Computed values

monoclinic TaNbCo₁₀ (space group C2/m) by r2SCAN+rVV10 => N(E) within ~0.4 eV of EF 0.740 states/eV per atom, DOS spin polarization near EF -52.45 %, largest local magnetic moment (spin contribution) 1.744 Bohr magnetons, excess enthalpy over a mechanical mixture of Cmmm TaCo₅ and Cmmm NbCo₅ 0.154 meV per atom
orthorhombic Mg₂InHf₃Ir₆ (space group Immm) by vdW-DF (remark: doubtful: it includes the strain energy of another functional's geometry) => formation energy -0.79 eV/atom